Computed values

Compound & Symmetry & Case & Functional & Calculated bandgap [eV] & lab value \\
\hline
wurtzite zinc oxide & P63mc, No. 186 & - & TASK & 2.04 & band gap 3.37 eV (wurtzite, bulk) \\
tetragonal CdS2Sn & P4mm, No. 99 & at p = 2 GPa & revTPSS & 0.00 & - \\